[PBE] Ga2AlP3 (gallium aluminum phosphide) (I-4m2), (100) slab, 3.9 Å film (remark: doubtful: it includes the strain energy of another functional's geometry): surface formation energy = 0.6 J/m²
[PET-OMat-S (machine-learned potential)] RuPdSi4 (ruthenium palladium silicide) (R-3m), (11-20) slab, 6.0 Å film: surface formation energy = 1.1 J/m²